DFT results

Q: What does r2SCAN give for a (001)-oriented surface of Y$_2$Hf$_2$N$_3$ (space group #12) (t$_{film}$ = 5.5 Å)?
A: The calculated band gap E$_g$ is 0.00 eV.

Task: estimate the HISS result for Mg4Pd5Au (space group P4/mmm).
Answer: density of states N(E) averaged over approximately E$_F$ ± 0.2 eV 0.217 states/eV per atom